Simulation summary

Compound & Symmetry & System & Method & Remark & Mean outward shift of the defect site's first shell of neighbours [Å] & Largest shift of a host atom [Å] \\
\hline
Al$_6$Zn$_2$Fe & P$\bar{6}$2m & neutral point defect $\mathrm{Zn_{Al}}$ (13-fold site), 27-site supercell & r2SCAN & - & -0.005 & 0.065 \\
Al$_2$InNP$_2$ & I$\bar{4}$m2 & neutral point defect $\mathrm{V_{N}}$, 30-site supercell & r2SCAN & - & 0.195 & 0.235 \\
La$_3$P$_2$S & P$\bar{3}$m1 & neutral point defect $\mathrm{V_{La}}$ (next to 3 P and 3 S), 54-site supercell & r2SCAN & - & 0.122 & 0.133 \\
PtIr$_5$Sc$_6$ & Cmmm & neutral point defect $\mathrm{V_{Ir}}$ (site 2 of 3), 36-site supercell & r2SCAN & - & -0.025 & 0.057 \\
Al$_2$CuY & C2/m & neutral point defect $\mathrm{V_{Cu}}$ (site 2 of 2), 36-site supercell & r2SCAN & - & -0.037 & 0.059 \\
BiIn$_2$IrO$_8$ & Cmmm & neutral point defect $\mathrm{V_{O}}$ (next to 1 Bi, 1 In and 1 Ir), 24-site supercell & r2SCAN & not the ground state & 0.010 & 0.572 \\
Sc$_4$Sb$_2$PS & P2/m & neutral point defect $\mathrm{S_{P}}$, 32-site supercell & r2SCAN & - & 0.039 & 0.040 \\
Y2Cu3Zn4Al & P-4m2 & neutral Al-on-Y antisite, 40-atom cell & r2SCAN & - & -0.024 & 0.252 \\
Co$_6$IrTi & P4/mmm & neutral point defect $\mathrm{V_{Co}}$ (next to 8 Co and 4 Ir), 32-site supercell & r2SCAN & doubtful & -0.031 & 0.092 \\
ordered Ga$_{0.5}$Al$_{0.5}$P$_{0.5}$Sb$_{0.5}$ & P$\bar{4}$m2 & neutral point defect $\mathrm{P_{Ga}}$, 32-site supercell & r2SCAN & - & 0.036 & 0.107 \\
NiRh$_5$S$_8$ & I$\bar{4}$m2 & neutral point defect $\mathrm{V_{Rh}}$ (4-fold site), 28-site supercell & r2SCAN & - & -0.007 & 0.063 \\
Ti3Ge2 & P4/mbm & neutral Ti vacancy (4-fold site), 30-atom cell & r2SCAN & - & -0.057 & 0.217 \\
6H-perovskite Ru$_2$LaBa$_3$O$_9$ & - & neutral point defect $\mathrm{V_{Ru}}$, 30-site supercell & r2SCAN & - & 0.093 & 0.595 \\
YMn2Ga2C & P4/mmm & neutral Ga vacancy, 24-atom cell & r2SCAN & - & -0.026 & 0.165 \\
TiNb$_2$C$_3$ & C2/m & neutral point defect $\mathrm{V_{C}}$ (site 1 of 2), 36-site supercell & r2SCAN & - & 0.110 & 0.126 \\
RhPdBaGe$_2$ & I$\bar{4}$m2 & neutral point defect $\mathrm{V_{Rh}}$, 25-site supercell & r2SCAN & - & -0.243 & 0.264 \\
Sc$_8$Te & P$\bar{6}$2m & neutral point defect $\mathrm{V_{Sc}}$ (13-fold site), 27-site supercell & r2SCAN & - & -0.003 & 0.197 \\
ZnHg$_5$SeTe$_5$ & P1 & neutral point defect $\mathrm{Zn_{Hg}}$ (site 3 of 5), 36-site supercell & r2SCAN & - & -0.168 & 0.180 \\
Ni$_5$CoSi$_6$ & Pmm2 & neutral point defect $\mathrm{V_{Si}}$ (site 4 of 6), 48-site supercell & r2SCAN & - & 0.104 & 0.185 \\
ordered Sc$_{0.625}$Al$_{0.375}$N & P4mm & neutral point defect $\mathrm{V_{Al}}$ (site 2 of 2), 32-site supercell & r2SCAN & - & 0.160 & 0.253 \\
Pb5Sn2Se7 & Immm & neutral Se vacancy (site 3 of 4), 28-atom cell & r2SCAN & - & -0.102 & 0.268 \\
Pd$_5$YMgP$_2$ & P4/mmm & neutral point defect $\mathrm{V_{Pd}}$ (14-fold site), 36-site supercell & r2SCAN & - & -0.012 & 0.050 \\
Co$_7$P$_4$ & P$\bar{6}$m2 & neutral point defect $\mathrm{Co_{P}}$ (9-fold site), 33-site supercell & PBEsol & - & 0.050 & 0.168 \\
Y$_2$CuGeBi & P6$_3$/mmc & neutral point defect $\mathrm{Bi_{Cu}}$, 30-site supercell & r2SCAN & - & 0.304 & 0.304 \\
Pb3Zr2TiO9 & P3m1 & neutral Pb vacancy (site 1 of 3), 30-atom cell & r2SCAN & - & 0.172 & 0.173 \\
TiRh2Pd & P4/mmm & neutral Ti vacancy, 32-atom cell & r2SCAN & - & -0.011 & 0.043 \\
Rh$_5$Sr$_2$Ge$_4$ & Fmmm & neutral point defect $\mathrm{Ge_{Rh}}$ (site 3 of 3), 33-site supercell & r2SCAN & - & 0.090 & 0.256 \\
Al$_3$Fe$_8$Nb & P3m1 & neutral point defect $\mathrm{V_{Al}}$ (next to 3 Al, 12 Fe and 1 Nb), 36-site supercell & r2SCAN & - & -0.004 & 0.083 \\
ZnFr$_2$Te$_2$ & C2/c & neutral point defect $\mathrm{V_{Zn}}$, 30-site supercell & HSE06 & - & 0.017 & 0.266 \\
SnZn$_3$CdO$_6$ & R3m & neutral point defect $\mathrm{V_{O}}$ (next to 4 Zn), 33-site supercell & r2SCAN & - & 0.388 & 0.882 \\
PdIn & C2/m & neutral Pd-on-In antisite (next to 5 In and 6 Pd), 30-atom cell & r2SCAN & - & -0.037 & 0.183 \\
ZnNi$_6$Fe & P4/mmm & neutral point defect $\mathrm{V_{Ni}}$ (next to 4 Fe and 8 Ni), 32-site supercell & PBEsol & - & -0.034 & 0.034 \\